Computed values

With RPBE, we obtain for CuI (F-43m, cubic) (in tension along [100], other stresses relaxed) (remark: past the first instability in r2SCAN) a true stress in tension at 45% strain of 10.1 GPa, a true stress in tension at 47.5% strain of 10.3 GPa, a true stress in tension at 50% strain of 10.5 GPa, a true stress in tension at 52.5% strain of 10.7 GPa, a true stress in tension at 55% strain of 10.8 GPa and a true stress in tension at 57.5% strain of 10.9 GPa.